With DFT (r2SCAN), we obtain for interstitial hydrogen in amorphous indium–gallium–tin–zinc oxide, In:Ga:Sn:Zn = 2:1:1:2 (independent structural model 5 with 145 atoms) (remark: a learned potential made the glass; not checked against measurements) a mean relative energy of all O-site configurations vs. the lowest-energy structure found, charge +1 of 0.83 eV and an energy standard deviation across all O sites, charge +1 of 0.42 eV.

Calculations on H_i in a-In-Sn-Zn-O (In:Sn:Zn = 1:1:1) (independent structural model 6 with 150 atoms) with DFT (r2SCAN) (remark: a learned potential made the glass; not checked against measurements) yield a mean relative energy of all O-site configurations vs. the lowest-energy structure found, charge +1 of 0.87 eV and an energy standard deviation across all O sites, charge +1 of 0.40 eV.